Calculations on Cr1 Se8 Sn4 (R-3m) with r2SCAN+rVV10 yield a band centre from the Fermi level (filled shells, Se 4p) of -3.27 eV.

Calculations on Sn2Se2S (Immm) with r2SCAN+rVV10 yield a band centre from the Fermi level (filled shells, S 3p) of -3.33 eV.

Calculations on C2 Ga1 Hf4 Si1 (P-6m2) with r²SCAN yield a band centre from the Fermi level (filled shells, Si 3p) of -3.00 eV, an electrons per atom (filled shells, C 2p) of 3.3 and a band centre from the Fermi level (filled shells, C 2p) of -3.60 eV.

Calculations on EuRu2GeAs (I4mm) with r²SCAN yield a band centre from the Fermi level (filled shells, Ge 4s) of -9.19 eV, an electrons per atom (filled shells, Ge 4p) of 2.6, a band centre from the Fermi level (filled shells, Ge 4p) of -3.47 eV, an electrons per atom (filled shells, As 4s) of 1.4, a band centre from the Fermi level (filled shells, As 4s) of -12.08 eV and an electrons per atom (filled shells, As 4p) of 3.3.